DFT results

PBEsol at r2SCAN's lattice gives the C_{Al} defect in aluminum nitride (defect charge 0, Cs point symmetry) an average distance between the defect C atom and 3 neighboring N atoms of 1.477 Å.